According to rev-vdW-DF2//r²SCAN+rVV10, the removal of one surface atom as AuF(g) on bare Au(111) following fluorine adsorption, 3.4 × 10¹⁴ cm⁻² F added (0.87 nm² cell) (remark: not checked against measurements; an upper bound) has a minimum removal energy over the sites sampled, any ligands coming from the surface of 3.34 eV.
At the HSE06//r²SCAN+rVV10 level, the removal of one surface atom as H2O(g) on fluorinated MgO(111) with 13.1 bridging F per nm² and 4.4 adsorbed HF per nm² (0.92 nm² cell) (remark: not checked against measurements; a rebuilt layer, which a real surface needn't reach; an upper bound) shows a minimum removal energy over the sites sampled, any ligands coming from the surface of 2.40 eV.
At the HSE06//r²SCAN+rVV10 level, the removal of one surface atom as CCl4(g) on initially clean diamond(100)-(2×1) with symmetric dimers after adsorption of 11.9 Cl atoms per nm² (1.01 nm² cell) (remark: not checked against measurements; an upper bound; r2SCAN+rVV10's magnetism here may be an artefact) shows a minimum removal energy over the sites sampled, any ligands coming from the surface of 2.15 eV.
At the RPBE//r²SCAN+rVV10 level, the removal of one surface atom as NO(g) on ZrN (100) surface, bare before adsorption, with 19.1 × 10¹⁴ O atoms/cm² adsorbed (0.84 nm² cell) (remark: not checked against measurements; a rebuilt layer, which a real surface needn't reach; an upper bound; the slab may be too thin) shows a minimum removal energy over the sites sampled, any ligands coming from the surface of 2.06 eV.
At the HSE06//r²SCAN+rVV10 level, the removal of one surface atom as GeH(g) on Si0.5Ge0.5(100)-(2×1) precovered with 1 ML H (one per dimer atom), after adsorptive uptake of 13.1 O/nm² (1.23 nm² cell) (remark: not checked against measurements; a rebuilt layer, which a real surface needn't reach; an upper bound; one random arrangement of the alloy) shows a minimum removal energy over the sites sampled, any ligands coming from the surface of 2.92 eV.
According to RPBE//r²SCAN+rVV10, the removal of one surface atom as SiF3(g) on Si(111) bearing one F per top Si atom, following adsorption of 6.9 F per nm² (1.15 nm² cell) (remark: not checked against measurements; a rebuilt layer, which a real surface needn't reach; an upper bound) has a minimum removal energy over the sites sampled, any ligands coming from the surface of 1.49 eV.
At the rev-vdW-DF2//r²SCAN+rVV10 level, the removal of one surface atom as AsBr3(g) on surface formed by adsorbing HBr on bare GaAs(110) at an areal density of 4.4 nm⁻² (1.35 nm² cell) (remark: not checked against measurements; an upper bound) shows a minimum removal energy over the sites sampled, any ligands coming from the surface of 4.77 eV.
According to r²SCAN+rVV10, the removal of one surface atom as WI4(g) on bare W(110) following iodine adsorption, 10.6 × 10¹⁴ cm⁻² I added (0.85 nm² cell) (remark: not checked against measurements; a rebuilt layer, which a real surface needn't reach; an upper bound) has a minimum removal energy over the sites sampled, any ligands coming from the surface of 0.75 eV.
At the HSE06//r²SCAN+rVV10 level, the removal of one surface atom as GeH(g) on Ge(110) with one H bonded to every outermost Ge atom (1.36 nm² cell) (remark: not checked against measurements; an upper bound) shows a minimum removal energy over the sites sampled, any ligands coming from the surface of 5.09 eV.
At the rev-vdW-DF2//r²SCAN+rVV10 level, the removal of one surface atom as PO(g) on InP (110) surface, bare before adsorption, with 12.2 × 10¹⁴ O atoms/cm² adsorbed (1.47 nm² cell) (remark: not checked against measurements; a rebuilt layer, which a real surface needn't reach; an upper bound) shows a minimum removal energy over the sites sampled, any ligands coming from the surface of 6.04 eV.
According to r²SCAN+rVV10, the removal of one surface atom as SiCl3(g) on Cl/4H-SiC(11-20) at 14.9 Cl per nm², starting from the bare surface (1.07 nm² cell) (remark: not checked against measurements; a rebuilt layer, which a real surface needn't reach; an upper bound) has a minimum removal energy over the sites sampled, any ligands coming from the surface of 5.01 eV.
According to RPBE//r²SCAN+rVV10, the removal of one surface atom as H2O(g) on amorphous SiO2 with OH (rearranged, 4.1 HF adsorbed per nm²) (1.45 nm² cell) (remark: not checked against measurements; a rebuilt layer, which a real surface needn't reach; an upper bound; one patch of a glass that a learned potential made) has a minimum removal energy over the sites sampled, any ligands coming from the surface of 0.45 eV.
According to r²SCAN+rVV10, the removal of one surface atom as AgO(g) on bare Ag(100) following oxygen adsorption, 9.0 × 10¹⁴ cm⁻² O added (1.33 nm² cell) (remark: not checked against measurements; a rebuilt layer, which a real surface needn't reach; an upper bound) has a minimum removal energy over the sites sampled, any ligands coming from the surface of 5.34 eV.
At the r²SCAN+rVV10 level, the removal of one surface atom as Cu(g) on bare Cu(100) following fluorine adsorption, 11.8 × 10¹⁴ cm⁻² F added (1.01 nm² cell) (remark: not checked against measurements; a rebuilt layer, which a real surface needn't reach; an upper bound) shows a minimum removal energy over the sites sampled, any ligands coming from the surface of 4.34 eV.
According to r²SCAN+rVV10, the removal of one surface atom as Rh(g) on bare Rh(100) following hydrogen adsorption, 13.9 × 10¹⁴ cm⁻² H added (1.15 nm² cell) (remark: not checked against measurements; an upper bound; r2SCAN+rVV10's magnetism here may be an artefact) has a minimum removal energy over the sites sampled, any ligands coming from the surface of 7.29 eV.
At the r²SCAN+rVV10 level, the removal of one surface atom as H2O(g) on reconstructed fluorinated monoclinic HfO2(-111) surface bearing F, after adsorption of 3.1 HF/nm² (1.31 nm² cell) (remark: not checked against measurements; a rebuilt layer, which a real surface needn't reach; an upper bound) shows a minimum removal energy over the sites sampled, any ligands coming from the surface of 1.44 eV.
According to r²SCAN+rVV10, the removal of one surface atom as Nb(g) on bare Nb(110) following nitrogen adsorption, 1.1 × 10¹⁴ cm⁻² N added (0.92 nm² cell) (remark: not checked against measurements; an upper bound) has a minimum removal energy over the sites sampled, any ligands coming from the surface of 8.49 eV.
According to RPBE//r²SCAN+rVV10, the removal of one surface atom as RuI3(g) on initially bare Ru(0001), after adsorbing 11.9 I per nm² (0.76 nm² cell) (remark: not checked against measurements; a rebuilt layer, which a real surface needn't reach; an upper bound) has a minimum removal energy over the sites sampled, any ligands coming from the surface of 0.34 eV.
At the HSE06//r²SCAN+rVV10 level, the removal of one surface atom as InBr3(g) on initially bare bixbyite In2O3(111) surface at an adsorbed HBr coverage of 5.1 nm⁻² (1.78 nm² cell) (remark: not checked against measurements; a rebuilt layer, which a real surface needn't reach; an upper bound) shows a minimum removal energy over the sites sampled, any ligands coming from the surface of 1.47 eV.
According to rev-vdW-DF2//r²SCAN+rVV10, the removal of one surface atom as H2O(g) on initially bare hexagonal La2O3(0001), after adsorbing 3.3 HCl per nm² (1.20 nm² cell) (remark: not checked against measurements; a rebuilt layer, which a real surface needn't reach; an upper bound) has a minimum removal energy over the sites sampled, any ligands coming from the surface of 1.21 eV.
At the rev-vdW-DF2//r²SCAN+rVV10 level, the removal of one surface atom as NH3(g) on (0001)-oriented AlN with OH (θ = 0.75) and H2O (θ = 0.25) preadsorbed on separate top Al atoms, plus HCl adsorbed at an areal density of 8.0 × 10¹⁴ cm⁻² (1.00 nm² cell) (remark: not checked against measurements; a rebuilt layer, which a real surface needn't reach; an upper bound; the polar slab has an unscreened field; the starting surface has a lower form) shows a minimum removal energy over the sites sampled, any ligands coming from the surface of 1.28 eV.
At the RPBE//r²SCAN+rVV10 level, the removal of one surface atom as SrF2(g) on reconstructed SrO-terminated tetragonal SrTiO3(001) after hydroxylation, with bridging OH on two Sr and lattice OH, in which 1.7 OH per nm² have been replaced by F (1.21 nm² cell) (remark: not checked against measurements; an upper bound) shows a minimum removal energy over the sites sampled, any ligands coming from the surface of 3.11 eV.
According to HSE06//r²SCAN+rVV10, the removal of one surface atom as AsCl3(g) on In0.5Ga0.5As (110) surface, bare before adsorption, with 16.5 × 10¹⁴ Cl atoms/cm² adsorbed (1.46 nm² cell) (remark: not checked against measurements; a rebuilt layer, which a real surface needn't reach; an upper bound; the alloy is an ordered stand-in) has a minimum removal energy over the sites sampled, any ligands coming from the surface of 0.88 eV.
At the rev-vdW-DF2//r²SCAN+rVV10 level, the removal of one surface atom as H2O(g) on SnO2(110) (rutile, initially clean) + 7.0 HBr(ads) per nm² (1.29 nm² cell) (remark: not checked against measurements; a rebuilt layer, which a real surface needn't reach; an upper bound; sensitive to the slab's thickness) shows a minimum removal energy over the sites sampled, any ligands coming from the surface of 0.55 eV.